First-principles data

CdZn5SSe5 [No. 156] (-2.4% uniaxial strain along [11-20]) was studied in r2SCAN, where its hole effective mass (harmonic mean over directions) equals 0.361 m₀, its strain energy equals 3.278 meV/atom and its applied uniaxial stress (σ > 0 for tension) equals -1.829 GPa.
Within r²SCAN+D3(BJ), OF2 [Pnma] (at 8 GPa) (remark: doubtful) is found to have a hole effective mass (harmonic mean over directions) of 3.283 m₀.